First-principles data

Si dangling bond (backed by two Si and one O) near the interface of SiO2 on Si(001) (model 3), 0.8 Å deep in Si, measured from interface 2 by TASK (remark: one site in one model; shallow levels aren't counted) → charge state of lowest formation energy with EF at the silicon valence band edge 1 e, q at EF = E_CBM of Si 0.00 e
interstitial H near the interfaces of the Si(001)/SiO2/HfO2 stack, 6.5 Å deep in the Si from interface 1, upper Si(001) surface facing SiO2, bonds to 2 Si at charge +1 vs. 1 Si at charge -1 by DFT-HSE06 (remark: one site in one model; shallow levels aren't counted; its depth differs with its charge) → charge state of lowest formation energy with EF at the silicon valence band edge 1 e, q at EF = E_CBM of Si -1 e
vacant N site near the junction of Si4O5N2 with the (001) surface of Si, a-Si4O5N2 side, 3.0 Å from interface 2, site with 3 Si nearest neighbors by DFT-HSE06 (remark: one site in one model; shallow levels aren't counted; the defect moves or rebonds away from this site) → charge state of lowest formation energy with EF at the silicon valence band edge 1 e, q at EF = E_CBM of Si -1 e